| compound | space group | system | theory | plasma energy of the free electrons [eV] |
|---|---|---|---|---|
| ZnLi<sub>3</sub> | P-3m1 | wavelength: 300, thickness: 10 | r²SCAN, from the optical spectrum | 7.20 |
| Ti<sub>2</sub>PoS<sub>3</sub> | P-6m2 | wavelength: 633, thickness: 10 | r²SCAN, from the optical spectrum | 4.63 |
| SnPtSr | Pnma | - | r²SCAN, from the optical spectrum | 3.47 |
| Pt<sub>2</sub>MgLiSb<sub>2</sub> | I-42d | - | r²SCAN, from the optical spectrum | 6.24 |
| Sn<sub>6</sub>NiLu<sub>2</sub> | Cmmm | - | r²SCAN+rVV10, from the optical spectrum | 4.76 |
| Rh<sub>3</sub>Lu | Pm-3m | - | r²SCAN, from the optical spectrum | 5.86 |
| Rh4SiP | P4/mmm | - | r²SCAN, from the optical spectrum | 7.24 |
| BaSnGe4 | P6/mmm | - | r²SCAN, from the optical spectrum | 7.44 |